We ran RPBE ΔSCF on r²SCAN+rVV10 geometries on an N atom (bonded to H and 2 Si, and to Ta of the surface) of intact adsorbed SiMe3(NHSiMe3) on bare Ta(110) (coverage 0.81 per nm²) (remark: its lab check passed, but had no case like this) and found that its N 1s core-level binding energy relative to EF (calibrated against one experimental peak) is 398.86 eV.
We ran optB88-vdW on rev-vdW-DF2 geometries on an ordered monolayer of the alcohol C10H5F17O (R-OH → RO* + ½ H2, R = 1H,1H,2H,2H-perfluorodecyl) on clean Ir(111) single-crystal surface (packing density 3.14 molecules/nm², 2 per supercell) (remark: not checked against measurements; noisy by about 0.05 eV) and found that its substrate workfunction (WF) before SAM deposition is 5.78 eV.
When an O atom (bonded to 2 In, 1 Ga and 1 Zn; 3.71 Å from the defect) at an O vacancy with one H 2.3 Å away (charge -1; as H on metal; the missing O was bonded to 3 In and 1 Ga; the metals nearest to the vacant site are Ga at 1.8 Å, In at 2.1 Å, In at 2.3 Å, In at 2.7 Å and Zn at 3.0 Å) in amorphous indium gallium zinc oxide with an atomic ratio of In:Ga:Zn = 3:1:2 is calculated with LAK on r²SCAN geometries (remark: such values missed their lab check; a learned potential made the glass; the structure isn't a minimum in HSE06; it may ionize in a larger cell; metals trap two of the electrons, and in HSE06 such forms are almost never as stable as charge +1), the ¹⁷O quadrupole coupling C_Q (eQV_zz/h) is -3.05 MHz.
When a Si dangling bond (backed by three Si, a centre of the Pb family) with added OH near the interface of SiO2 on pseudomorphic Si0.75Ge0.25(110) with the in-plane lattice constant of Si (0.8 Å from interface 2 on the Si0.75Ge0.25 side) is calculated with r2SCAN (remark: one site in one model; shallow levels aren't counted; a lower structure may be missing), the q (E_VBM ≤ EF ≤ E_CBM, Si0.75Ge0.25) is 0.00 e.